First-principles data

GeSi (Pnma) by HSE06 with spin-orbit coupling where it matters, over all directions => electron effective mass 0.25 electron masses
pseudowollastonite-type SrGeO3 (C2/c) by r²SCAN, without spin-orbit coupling, over all directions => electron effective mass 0.46 electron masses
Zn₂BeSe₂Br₂ (P4̄2₁m) by r²SCAN => electron effective mass 0.45 electron masses
ZnSnO2 (Pnnm), carriers: electrons by HSE06 with spin-orbit coupling where it matters, over all directions => electron effective mass 0.37 electron masses
Zn₅BeSe₄Br₄ (Cmm2) by r²SCAN => electron effective mass 0.29 electron masses
Ca2Sb2O7 (Imma) by r²SCAN, without spin-orbit coupling, over all directions => electron effective mass 0.35 electron masses
ScAlCO (R3̄m) by HSE06 with spin-orbit coupling where it matters, over all directions => electron effective mass 0.48 electron masses
HfSeS (P3m1) by HSE06 with spin-orbit coupling where it matters, over all directions => electron effective mass 0.59 electron masses